According to HSE06, the Be$_{Ga}$-As$_{N}$ associate in wurtzite GaN [P6$_3$mc] (charge 0, spin 1/2, about Cs symmetry, nucleus: Ga with 4 N at 1.97 to 1.98 Å, 3.14 Å from the atom with the most spin) (remark: the isotropic part lacks core polarization) has a principal value of A(⁶⁹Ga) closest to zero of -12.8 MHz, a ⁶⁹Ga principal hyperfine coupling constant (second largest in magnitude) of -15.3 MHz and a principal value of A(⁶⁹Ga) with the greatest magnitude of -15.9 MHz.